Formula; System; Functional; Remark; Binding energy (positive if bound) relative to interstitial H 6.0 Å into the amorphous InGaZnO4 (Fermi level at the VBM of amorphous InGaZnO4) [eV]; Binding energy (positive if bound) relative to interstitial H 6.0 Å into the amorphous InGaZnO4 (Fermi level at mid-gap of amorphous InGaZnO4) [eV]; Binding energy (positive if bound) relative to interstitial H 6.0 Å into the amorphous InGaZnO4 (Fermi level at the CBM of amorphous InGaZnO4) [eV]
defect complex of C_O and H near the interface of amorphous SiO2 on amorphous InGaZnO4; in the amorphous InGaZnO4, 6.7 Å away from interface 2; r2SCAN meta-GGA; "one site in one model; includes a wider rearrangement of the stack; an unsure charge correction; its depth differs with its charge; the passivant doesn't stay bonded at the defect; a nearby site is lower; a lower state of another sort isn't counted; not checked against measurements"; -0.28; -0.28; -0.28